DFT results

[r²SCAN on HSE06 geometries] monoclinic ZrO2 (P21/c), Ge on Zr's site next to Hf on Zr's site, charge -1, spin 1/2, about C1 symmetry, nucleus: Zr with 7 O at 2.04 to 2.28 Å, 3.65 Å from the atom with the most spin (remark: this charge is never the stable one; the isotropic part lacks core polarization; in a test radical the isotropic part was over 25% off the all-electron value): axial ⁹¹Zr hyperfine coupling b (A∥ = a + 2b) = -1.39 MHz
[HSE] HfZrO4 (Pc), La on Zr's site next to La on Zr's site, polar orthorhombic phase, Hf and Zr in alternate (001) planes, charge -1, spin 1/2, about C1 symmetry, nucleus: Zr with 7 O at 2.02 to 2.28 Å, 2.12 Å from the atom with the most spin (remark: this charge is never the stable one; the isotropic part lacks core polarization): axial ⁹¹Zr hyperfine coupling b (A∥ = a + 2b) = -0.70 MHz
[r²SCAN on HSE06 geometries] zircon-type ZrSiO4, complex formed by P replacing Si and a vacant Si site, charge 0, spin 1/2, about Cs symmetry, nucleus: Zr with 8 O at 2.11 to 2.27 Å, 4.83 Å from the atom with the most spin (remark: the isotropic part lacks core polarization; in a test radical the isotropic part was over 25% off the all-electron value): axial ⁹¹Zr hyperfine coupling b (A∥ = a + 2b) = 0.02 MHz